Density, by material and method

Nb3Br8 (R-3m). Measurements give 5.404 g/cm³ (β, X-ray density). Calculations give 5.508 g/cm³ with PBE+D3(BJ) and 5.38 g/cm³ with r2SCAN+rVV10.

Ba6Ga5N (R-3c). Measurements give 5.21 g/cm³ (trigonal, calculated from X-ray cell). Calculations give 5.21 g/cm³ with r2SCAN.

monoclinic SrCrO4. In the lab it is 3.895 g/cm³ (monoclinic, 288 K) and 3.89 g/cm³ (288 to 298 K). Calculations give 3.94 g/cm³ with r2SCAN, 4.01 g/cm³ with r2SCAN+rVV10 and 3.984 g/cm³ with PBEsol.

Ru2Si3 (Pbcn). Experiment gives 6.96 g/cm³ (orthorhombic, X-ray density), 6.95 g/cm³ (orthorhombic, Ru2Si3 type) and 7 g/cm³. Calculations give 6.93 g/cm³ with r2SCAN, 6.97 g/cm³ with r2SCAN+rVV10 and 6.97 g/cm³ with PBEsol.

NdP5O14 (P21/c). Measurements give 3.5 g/cm³ (monoclinic I) and 3.37 g/cm³ (monoclinic I, from lattice constants). Calculations give 3.35 g/cm³ with r2SCAN.

MnTh2N3 (Immm). In the lab it is 10.796 g/cm³ (from lattice constants). Calculations give 11.16 g/cm³ with PBEsol, 10.85 g/cm³ with r2SCAN+rVV10 and 10.76 g/cm³ with r2SCAN.

bcc Ba. In the lab it is 3.6 g/cm³ (bcc, 293 K) and 3.59 g/cm³. Calculations give 3.594 g/cm³ with PBE, 3.51 g/cm³ with r2SCAN and 3.4 g/cm³ with HSE06.

γ-B. Measurements give 2.52 g/cm³ (γ (orthorhombic)) and 2.544 g/cm³ (γ-B28). Calculations give 2.6 g/cm³ with HSE06, 2.58 g/cm³ with r2SCAN+rVV10 and 2.57 g/cm³ with r2SCAN.